Q: What does PW91 give for Ag2Ni3P (space group R-3m)?
A: The DOS within ~0.2 eV of EF is 0.699 states/eV per atom.

Task: estimate the DFT (PBE) result for Fe3Cu5 (space group P4mm, #99).
Answer: DOS within ~0.2 eV of EF 0.605 states/eV per atom, spin polarisation near the Fermi level -50.26 % and maximum atom-resolved spin moment 2.642 μB

Task: estimate the DFT (LDA) result for In2AlBi3 (space group P3m1, #156) (remark: doubtful).
Answer: DOS within ~0.2 eV of EF 0.060 states/eV per atom

Q: What does DFT (PBE) give for Pb2TiTaO6 (space group P4/mmm, #123) (-0.5% uniaxial strain along [100])?
A: The DOS within ~0.2 eV of EF is 0.302 states/eV per atom, the spin polarisation near the Fermi level is 29.02 %, the strain energy per atom is 0.269 meV atom⁻¹ and the uniaxial stress (+ tensile, − compressive) is -1.292 GPa.

Task: estimate the LAK result for Ta3Ge4Si2 (space group C2, #5).
Answer: DOS within ~0.2 eV of EF 0.347 states/eV per atom

Task: estimate the SCAN result for MnP-type ruthenium arsenide.
Answer: DOS within ~0.2 eV of EF 0.649 states/eV per atom

Task: estimate the DFT (PBE) result for IrCoNi2Si4 (space group Pm, #6).
Answer: DOS within ~0.2 eV of EF 0.367 states/eV per atom

Task: estimate the TPSS result for MnFe6Co (space group P4/mmm, #123).
Answer: DOS within ~0.2 eV of EF 0.671 states/eV per atom, spin polarisation near the Fermi level 17.16 % and maximum atom-resolved spin moment 2.390 μB